DFT results

## Fe2Co2Ni (space group R3m), (11-20) surface, 3.7 Å film
GGA-PBEsol results
work function: 4.40 eV

## BaCa3Pd (space group I4mm), neutral Ca-on-Ba antisite, 25-atom cell, from the pure elements
r²SCAN results
defect formation energy: -0.03 eV

## Zr4GaSi (space group I422)
r²SCAN results
lattice constant a: 6.653 Å
lattice constant c: 5.387 Å

## La2NiZnO6 (space group R-3), (11-20) surface, 11.0 Å film
CHGNet 0.3.0 (machine-learned potential) results
surface energy: 0.67 J/m²

## Ga5InSb6 (space group P1)
r²SCAN results
lattice constant a: 4.380 Å
lattice constant b: 7.602 Å
lattice constant c: 11.61 Å

## HfTi5Ga6 (space group Immm), (001) surface, 11.9 Å film
r²SCAN results
surface energy: 1.60 J/m²

## Heusler-type Mn3Si, Pd(Si), substitution level 1/8
r²SCAN results
lattice constant a: 5.980 Å
mean distance from the doped site to its 8 nearest neighbours: 2.664 Å
change in volume per atom: 23.65 %

## (100)-oriented Nb2Ta2Ti surface (space group C2/m), 13.4 Å slab
SG4 results
work function: 3.81 eV

## GeSSe (space group P21/c)
rev-vdW-DF2 results
energy of formation: -0.30 eV per atom

## InGa3P2As2 (space group R3m), Sn substituting for As (site 1 of 4), 1 in 12
GGA-PBEsol results
remark: doubtful
net spin moment of the cell: 0.220 μB
largest spin moment on one atom: 0.019 μB

## Li4SeO5 (space group C2/c)
SevenNet-l3i5 (machine-learned potential) results
energy of formation: -1.61 eV per atom

## (110)-oriented Ni4Pd surface (space group I4/m), 4.0 Å slab
SevenNet-l3i5 (machine-learned potential) results
surface energy: 2.35 J/m²

## RbCO2 (space group Pbam)
GGA-PBEsol results
theoretical widest gap near the Fermi level: 2.904 eV
theoretical gap between filled and empty levels: 2.904 eV

## Bi2InAu3 (space group Cmcm)
GGA-PBEsol results
volume: 24.0 Å³ per atom

## Al12Re (space group Im-3), In(Al), 2.08% In doping
r²SCAN results
lattice constant a: 7.507 Å
mean distance from the doped site to its 11 nearest neighbours: 2.875 Å
change in volume per atom: 1.044 %

## AmP (space group Fm-3m)
r²SCAN results
elastic constant C44: 33.51 GPa
largest spin moment on one atom: 5.952 μB
Poisson's ratio (Hill average): 0.219
longitudinal speed of sound in a polycrystal: 3.780 km/s
transverse speed of sound in a polycrystal: 2.269 km/s
elastic Debye temperature: 258.5 K

## AlCoIrTa (space group P4mm), Ti(Ta), substitution level 1/8
HSE results
substitution energy: -0.28 eV

## Zn2Cd5STe6 (space group P1), Bi(Te) (site 6 of 6), substitution level 1/12
r2SCAN+rVV10 results
remark: doubtful
net spin moment of the cell: 0.333 μB
largest spin moment on one atom: 0.072 μB

## Al10Nb3Ti3 (space group Cmmm), V(Al)^{0} (next to 6 Al, 2 Nb and 4 Ti), 32 atoms per supercell
rMS-RPBEl results
density of states within about 0.4 eV of the Fermi level: 0.568 states/eV per atom

## Zn4Cd2STe5 (space group P1), S(Te)^{0} (site 4 of 5), 24 atoms per supercell
HSE results
theoretical widest gap near the Fermi level: 1.773 eV
theoretical gap between filled and empty levels: 1.773 eV

## PbMn2Br6, I substituting for Br (next to 3 Mn) in a sheet, 1 in 18
BEEF-vdW results
electron affinity: 4.57 eV

## A15 PtV3 (space group Pm-3n), Hf(V), 16.7% Hf doping
r²SCAN results
lattice constant a: 4.895 Å
mean distance from the doped site to its 14 nearest neighbours: 2.857 Å
change in volume per atom: 7.134 %

## SnGeSi6 (space group P3m1), neutral O interstitial, 32-atom cell, from the pure elements
GGA-PBEsol results
defect formation energy: -2.83 eV

## Sc2Ag3Ga2 (space group Cmmm), (110) surface, 12.0 Å film
GGA-PBEsol results
surface energy: 1.30 J/m²

## PtLaMg (space group P31m), V(Mg)^{0}, 27-atom cell, μ_i = μ_i(pure element)
HSE results
remark: doubtful: it includes the strain energy of another functional's geometry
defect formation energy: 1.34 eV

## CuAuSi (space group F-43m)
LDA results
density of states within about 0.2 eV of the Fermi level: 0.362 states/eV per atom
mean Fermi velocity: 11.18 10⁵ m/s

## Pt2SnSe6 (space group P-31m)
mBEEF results
remark: doubtful: it includes the strain energy of another functional's geometry
energy of formation: -0.40 eV per atom

## PtSn4S10 (space group P-3m1), V(S)^{0} (site 4 of 5), 45-atom cell, μ_i = μ_i(pure element)
HSE06+D3(BJ) results
remark: doubtful: it includes the strain energy of another functional's geometry
defect formation energy: 2.13 eV

## Ir4Mg2SrSi4 (space group I-42m), Ge(Si), substitution level 1/12
HSE results
density of states within about 0.4 eV of the Fermi level: 0.322 states/eV per atom

## Zr5Te4 (space group I4/m), N(Te), substitution level 1/12
HSE results
substitution energy: 0.82 eV

## AlGa6P3As4 (space group Cm), Al(i)^{0}, 42 atoms per supercell
LDA results
remark: doubtful: a label or description may not fit the structure that was computed
theoretical widest gap near the Fermi level: 0.960 eV
theoretical gap between filled and empty levels: 0.000 eV

## AuSb (space group Fm-3m), Sb(Au)^{0}, 32 atoms per supercell
GGA-PBEsol results
mean outward shift of the defect site's first shell of neighbours: 0.115 Å
largest shift of a host atom: 0.115 Å